Computed values

At the optB88-vdW//r2SCAN+rVV10 level, the reaction [C5H7O2]* + Ru(C6H6)(chd) → [C5H7O2]Ru(C6H6)* + chd (Ru(C6H6)(chd) = (benzene)(1,3-cyclohexadiene)ruthenium) at a full inhibitor layer of acetylacetone (enol) (bound by Hacac → C5H7O2* + ½ H2; 3.4 per nm²) on clean TiN(100) surface (1.78 nm² cell) (remark: not checked against measurements; from a constrained structure, not a true saddle) shows an ETS − E(separated reactants) of 4.64 eV.
According to optB88-vdW//r2SCAN+rVV10, the reaction HfI4 → HfI3* + I* at a full inhibitor layer of aniline (bound by aniline → C6H6N* + ½ H2; 2.0 per nm²), less one molecule per cell, on bare W(110) slab (1.48 nm² cell) (remark: not checked against measurements; from a constrained structure, not a true saddle) has an ETS − E(separated reactants) of -4.15 eV and a transition-state energy difference between the inhibited and uninhibited surfaces (inhibited − uninhibited, each at its best site) of 0.32 eV.
According to ωB97M-V//r2SCAN+rVV10, the reaction O-H* + Ru(EtCp)2 → O-Ru(EtCp)* + EtCpH (Ru(EtCp)2 = bis(ethylcyclopentadienyl)ruthenium) at a full inhibitor layer of (diethylamino)trimethylsilane (bound by SiMe3(NEt2) + H* → SiC3H9* + C4H11N; 2.8 per nm²) on a-SiO₂ slab with 4.1 surface OH per nm² (1.45 nm² cell) (remark: not checked against measurements; from a constrained structure, not a true saddle; one patch of a glass that a learned potential made; the slab has a lower form) has an ETS − E(separated reactants) of 5.08 eV and an activation energy Ea referenced to the adsorbed state of 5.83 eV.
At the optB88-vdW//r2SCAN+rVV10 level, the reaction [C4H4N]* + HfCl4 → Cl* + [C4H4N]HfCl3* at a full inhibitor layer of pyrrole (bound by pyrrole → C4H4N* + ½ H2; 4.0 per nm²) on bare Cu(111) slab (1.48 nm² cell) (remark: not checked against measurements; an unconfirmed saddle) shows an ETS − E(separated reactants) of -0.85 eV and an activation energy Ea referenced to the adsorbed state of 0.27 eV.
At the rev-vdW-DF2//r2SCAN+rVV10 level, the reaction [C4H9O3P]H* + MoCl5 → [C4H9O3P]MoCl4* + HCl at a full inhibitor layer of butylphosphonic acid (bound by BuPO3H2 + OH* → PC4H10O3* + H2O; 3.4 per nm²), less one molecule per cell, on a-TiO₂ slab with 4.1 surface OH per nm² (1.46 nm² cell) (remark: not checked against measurements; from a constrained structure, not a true saddle; one patch of a glass that a learned potential made; the products lie above the transition state; the reference layer relaxed to a lower form) shows an ETS − E(separated reactants) of -0.56 eV.
At the r2SCAN+rVV10 level, the reaction [C8H17S]* + MoCl5 → Cl* + [C8H17S]MoCl4 at a full inhibitor layer of 1-octanethiol (bound by OctSH + OH* → C8H17S* + H2O; 4.5 per nm²), less one molecule per cell, on a-Al₂O₃ slab with 7.2 surface OH per nm² (1.11 nm² cell) (remark: not checked against measurements; from a constrained structure, not a true saddle; one patch of a glass that a learned potential made; the slab has a lower form; the true top may be higher) shows an ETS − E(separated reactants) of -0.72 eV and an activation energy Ea referenced to the adsorbed state of 0.67 eV.
According to ωB97M-V//r2SCAN+rVV10, the reaction N-H* + Ru(tmm)(CO)3 → N-Ru(CO)3(tmm·H)* (Ru(tmm)(CO)3 = tricarbonyl(trimethylenemethane)ruthenium) at a full inhibitor layer of 2,2,6,6-tetramethyl-3,5-heptanedione (enol) (bound by Hthd + NH2* → C11H19O2* + NH3; 1.7 per nm²), less one molecule per cell, on a-Si₃N₄ surface bearing 4.3 NH₂ groups and 4.3 NH groups per nm² (1.16 nm² cell) (remark: not checked against measurements; from a constrained structure, not a true saddle; its edge-sharing tetrahedra may be unusually reactive; one patch of a glass that a learned potential made; the reference layer relaxed to a lower form; the slab has a lower form; the true top may be higher) has an ETS − E(separated reactants) of 0.53 eV, an activation energy Ea referenced to the adsorbed state of 1.42 eV and a transition-state energy difference between the inhibited and uninhibited surfaces (inhibited − uninhibited, each at its best site) of -0.02 eV.
According to r2SCAN+rVV10, the reaction [C4H9O3P]H* + Ru(EtCp)2 → [C4H9O3P]Ru(EtCp)* + EtCpH (Ru(EtCp)2 = bis(ethylcyclopentadienyl)ruthenium) at a full inhibitor layer of butylphosphonic acid (bound by BuPO3H2 → PC4H10O3* + ½ H2; 5.9 per nm²) on bare Mo(110) slab (1.54 nm² cell) (remark: not checked against measurements; a structure isn't fully relaxed; from a constrained structure, not a true saddle) has an ETS − E(separated reactants) of 7.90 eV and an activation energy Ea referenced to the adsorbed state of 8.45 eV.
At the ωB97M-V//r2SCAN+rVV10 level, the reaction O-H* + Hf(MeCp)2Me(OMe) → O-Hf(MeCp)2Me* + MeOH (Hf(MeCp)2Me(OMe) = methoxo(methyl)bis(methylcyclopentadienyl)hafnium) at a full inhibitor layer of acetic acid (bound by AcOH + OH* → C2H3O2* + H2O; 6.7 per nm²), less one molecule per cell, on amorphous HfO2 with 6.7 OH per nm² (1.19 nm² cell) (remark: not checked against measurements; a surface atom is drawn up, over an unknown barrier; an unconfirmed saddle; one patch of a glass that a learned potential made) shows an ETS − E(separated reactants) of 0.45 eV, an activation energy Ea referenced to the adsorbed state of 1.33 eV and a transition-state energy difference between the inhibited and uninhibited surfaces (inhibited − uninhibited, each at its best site) of 1.19 eV.
According to PBE0-D3(BJ) on r2SCAN+rVV10 geometries, the reaction Si-N + H2O → Si-OH + H-N of one molecule with one Si-N bond in non-crystalline SiCN hydrogenated to 39 at.% H (cell formula Si₃₆N₂₂C₂₈H₅₄) (at one 1.79 Å bond picked for a low product, with the attacked Si bonded to 4 N, and the leaving N to 3 Si at angles of 112° and 127° to the bond) (remark: barely checked against measurements; the glass is a bond-switching model; probably about 0.2 eV too low, to judge by coupled cluster on molecules) has a transition state energy ETS (referenced to the free gas and pristine glass) of 2.24 eV and an activation energy relative to the molecule's lowest-energy state next to the bond of 1.08 eV.
At the rev-vdW-DF2 on r2SCAN+rVV10 geometries level, the reaction Si-N + HF → Si-F + H-N of one molecule with one Si-N bond in Si₄O₅N₂ in non-crystalline form (lowest found in a search over such bonds) (remark: barely checked against measurements; a learned potential made the glass; probably about 0.2 eV too low, to judge by coupled cluster on molecules; the attacked bond doesn't fully break) shows a transition state energy ETS (referenced to the free gas and pristine glass) of -0.24 eV.
At the optB88-vdW//r2SCAN+rVV10 level, the reaction [C6H6N]* + Ru(cymene)(chd) → [C6H6N]Ru(cymene)* + chd (Ru(cymene)(chd) = (1,3-cyclohexadiene)(p-cymene)ruthenium) at a full inhibitor layer of aniline (bound by aniline → C6H6N* + ½ H2; 1.9 per nm²), less one molecule per cell, on bare Ru(0001) (1.57 nm² cell) (remark: not checked against measurements; from a constrained structure, not a true saddle) shows an ETS − E(separated reactants) of -0.80 eV.
At the r2SCAN+rVV10 level, the reaction Hf(NMe2)4 → C8H23HfN4* + H* (by C-H scission; Hf(NMe2)4 = tetrakis(dimethylamido)hafnium) at a full inhibitor layer of (dimethylamino)trimethylsilane (bound by SiMe3(NMe2) → SiC5H14N* + ½ H2; 1.8 per nm²) on bare Pt(111) (1.67 nm² cell) (remark: not checked against measurements; from a constrained structure, not a true saddle) shows an ETS − E(separated reactants) of -0.17 eV, an activation energy Ea referenced to the adsorbed state of 0.62 eV and a transition-state energy difference between the inhibited and uninhibited surfaces (inhibited − uninhibited, each at its best site) of 3.35 eV.
According to rev-vdW-DF2//r2SCAN+rVV10, the reaction HfCl4 → HfCl3* + Cl* at a full inhibitor layer of 3-hexyne (bound by hexyne → C6H9* + H*; 2.6 per nm²), less one molecule per cell, on bare TiSi₂(001) in the C54 phase (1.57 nm² cell) (remark: not checked against measurements; from a constrained structure, not a true saddle; the slab has a lower form) has an ETS − E(separated reactants) of -2.17 eV, an activation energy Ea referenced to the adsorbed state of 0.90 eV and a transition-state energy difference between the inhibited and uninhibited surfaces (inhibited − uninhibited, each at its best site) of 1.05 eV.
At the HSE06-D3(BJ)//r2SCAN+rVV10 level, the reaction [C5H7O2]* + MoCl5 → Cl* + [C5H7O2]MoCl4* at a full inhibitor layer of acetylacetone (enol) (bound by Hacac + OH* → C5H7O2* + H2O; 3.1 per nm²), less one molecule per cell, on a-Ta₂O₅ slab with 4.7 surface OH per nm² (1.27 nm² cell) (remark: not checked against measurements; one patch of a glass that a learned potential made; the slab has a lower form) shows an ETS − E(separated reactants) of -0.12 eV and an activation energy Ea referenced to the adsorbed state of 1.43 eV.
According to optB88-vdW//r2SCAN+rVV10, the reaction HfCl4 → HfCl3* + Cl* at a full inhibitor layer of butylphosphonic acid (bound by BuPO3H2 + OH* → PC4H10O3* + H2O; 5.6 per nm²) on Cu₂O(100) with bridging OH at an areal density of 5.6/nm², standing in for copper's native oxide (1.43 nm² cell) (remark: not checked against measurements; a surface atom is drawn up, over an unknown barrier; from a constrained structure, not a true saddle) has an ETS − E(separated reactants) of 5.76 eV, an activation energy Ea referenced to the adsorbed state of 6.18 eV and a transition-state energy difference between the inhibited and uninhibited surfaces (inhibited − uninhibited, each at its best site) of 6.74 eV.